| compound | case | theory | remark | result |
|---|---|---|---|---|
| the reaction PF* → F* + P* on Si-terminated tetragonal MoSi2(112) | - | harmonic transition-state theory on RPBE//rev-vdW-DF2 | the surface itself rearranges | log₁₀(k_−1/s⁻¹), reverse step, per site with θ = 1 for each reacting adsorbate, T = 300 °C -6.5 |
| reaction Al(CH3)2(Cp)* → Al(CH3)(Cp)* + CH3* on Al/Ni-terminated NiAl(110) | - | harmonic transition-state theory on RPBE//rev-vdW-DF2 | - | log₁₀(k_−1/s⁻¹), reverse step, per site with θ = 1 for each reacting adsorbate, T = 300 °C 11.0; log10 of the reactive sticking coefficient at 300 °C -10.7 |
| elementary step *SiH3N(C(CH3)(NCH(CH3)2))(CH(CH3)2) → *iPr-amd + *SiH3 on NiSi(111) (Ni/Si-terminated) | iPr-amd: N,N'-diisopropylacetamidinate | harmonic transition-state theory on RPBE//rev-vdW-DF2 | - | log₁₀(k_−1/s⁻¹), reverse step, per site with θ = 1 for each reacting adsorbate, T = 300 °C -7.4; log10 of the reactive sticking coefficient at 300 °C -20.5 |
| CH(ads) → C(ads) + H(ads) on CoSi(100) with Co/Si termination | - | harmonic transition-state theory on RPBE//rev-vdW-DF2 | the surface itself rearranges | log₁₀(k_−1/s⁻¹), reverse step, per site with θ = 1 for each reacting adsorbate, T = 300 °C 8.1 |
| reaction Si3H8* → SiH3SiH2* + SiH3* on Si-terminated C54-TiSi2(111) precovered with 10.3 Cl per nm² | A = 1.36 nm² | harmonic transition-state theory on optB88-vdW//rev-vdW-DF2 | the same calculation in rev-vdW-DF2 missed its lab check on clean surfaces' barriers; the surface itself rearranges; the layer rearranges into a higher form than its reference, and a lower one may exist; the layer rearranges into a lower form than its reference; the layer has a lower arrangement that the search missed; the saddle has no imaginary mode on a rigid slab; counts from the reactant's rearranged layer; the top may be too high, as its layer is in a higher form than the reactant's; may include a further rebuilding of the surface | log₁₀(k_−1/s⁻¹), reverse step, per site with θ = 1 for each reacting adsorbate, T = 300 °C -6.5 |
| surface reaction MoF5(ads) + AlH3F(ads) → MoHF5(ads) + AlH2F(ads) on Mo(110) | - | harmonic transition-state theory on optB88-vdW//rev-vdW-DF2 | the same calculation in rev-vdW-DF2 missed its lab check on barriers; only an estimate, as no saddle converged; a reactant or product has no intact minimum | log₁₀(k_−1/s⁻¹), reverse step, per site with θ = 1 for each reacting adsorbate, T = 300 °C 3.0 |
| the reaction CH3C(CH2)CH3* → CH3C(CH2)CH2* + H* on Cu(111) | - | harmonic transition-state theory on RPBE//rev-vdW-DF2 | - | log₁₀(k_−1/s⁻¹), reverse step, per site with θ = 1 for each reacting adsorbate, T = 300 °C 8.9; log10 of the reactive sticking coefficient at 300 °C -17.1 |
| dissociation of adsorbed BBB into adsorbed B2 and adsorbed B on the Ru/Si-terminated (110) surface of CsCl-type RuSi | - | harmonic transition-state theory on rev-vdW-DF2 | this method missed its lab check on barriers; the saddle has no imaginary mode on a rigid slab; the surface itself rearranges | log₁₀(k_−1/s⁻¹), reverse step, per site with θ = 1 for each reacting adsorbate, T = 300 °C 7.3 |